| crystal | space group | system | functional | remark | outward displacement from the ideal bulk position [Å] | displacement parallel to the surface from the ideal bulk site [Å] | Bader charge [e] | shortest Si-Si interatomic distance [Å] | local magnetic moment [Bohr magnetons] |
|---|---|---|---|---|---|---|---|---|---|
| HfSi2 | Cmcm | (100) surface, C49 structure, axes c < a < b, 16.5 Å slab, relaxed in the 1×1 cell, a cut that shares one atomic plane's atoms between the two sides, with 1 Hf and 1 Si per cell outermost on one side and 1 Hf and 3 Si per cell on the other, on the side cut with 1 Hf and 1 Si per cell outermost, for the outermost Si atom | DFT (r2SCAN) | r2SCAN probably overstates the clean faces' magnetism | 0.01 | 0.11 | -0.50 | 2.486 | 0.00 |